DFT results

Crystal & Symmetry & System & Functional & Remark & Result & expt. \\
\hline
ZrPt5Al & C2/m, No. 12 & - & r2SCAN & - & shear modulus μ 93 GPa; modulus of elasticity in tension 246 GPa & - \\
Sc12V8C19 & R-3m & - & r2SCAN & - & total magnetic moment per atom 0.00 Bohr magnetons per atom & - \\
K12Cd6Te11 & P1 & - & r2SCAN & - & bulk modulus B_0 16 GPa & - \\
HgMn6O13 & P-1, No. 2 & - & r²SCAN+U & the magnetic order is undecided & total magnetic moment per atom 0.30 Bohr magnetons per atom & - \\
Sc4InN5 & I4/m & - & r2SCAN & - & enthalpy of formation -1.71 eV atom⁻¹ & - \\
Mn4PbGe & P4/nmm & - & r2SCAN & - & crystallographic density D_x 8.00 g/cm3; cohesive energy 3.21 eV atom⁻¹; DOS(E_F) 0.466 per eV per atom & - \\
SrWO4 & P2_1/c, No. 14 & - & r2SCAN & - & shear modulus μ 23 GPa; modulus of elasticity in tension 61 GPa & - \\
Ti3O4(110) & Pm-3m, No. 221 & - & r²SCAN+rVV10 & - & vacuum work function 2.49 eV & - \\
MnAl7Nb8O31F & Pm, No. 6 & - & r2SCAN & - & volume per atom 12.0 A^3/atom & - \\
LiAlO2 & I-42d & gap: G0W0 & the Bethe-Salpeter equation (on r²SCAN's bands, from G0W0's gap) & - & calculated E_opt (lowest bright exciton, QP gap from G0W0) 7.91 eV & - \\
KCdCl3 & Pnma, No. 62 & - & r²SCAN+rVV10 & - & volume per atom 25.1 A^3/atom & - \\
Mg3Ni2(101) & P4_2/mnm, No. 136 & - & the study of adsorption in BEEF-vdW (on RPBE's structures) & - & Bayesian error estimate σ for the adsorption energy of hydrogen (BEEF-vdW) 0.07 eV & - \\
Zr6Pd16Si7 & R3m & (20-25) surface & r2SCAN & - & surface formation energy 1.64 J m-2 & - \\
Cu2Sc2O5 & Pna21 & - & PBEsol & - & shear modulus μ 61 GPa; modulus of elasticity in tension 162 GPa & - \\
K4Li3Tl2Ga3F18 & P-3m1, No. 164 & - & r2SCAN & - & self-trapped hole level depth 2.72 eV; stabilisation energy of the self-trapped hole relative to the delocalised hole 1.14 eV & - \\
L12 FePt3 & Pm-3m, No. 221 & - & r2SCAN & - & crystallographic density D_x 18.17 g/cm3; decomposition energy (negative if stable) -31 meV per atom; cohesive energy 5.71 eV atom⁻¹; DOS(E_F) 0.73 per eV per atom & density = 18.42 g/cm³ (isoferroplatinum, calculated from X-ray cell) \\